* titania(B) (space group No. 12), +0.5% uniaxial strain along [100]: rigid-ion Morse (force field) (remark: doubtful: it relaxed to a cell whose proportions differ from the given one's by over 8%) E(ε) − E(0) 0.025 meV per atom, σ_uniaxial (tensile > 0) 0.187 GPa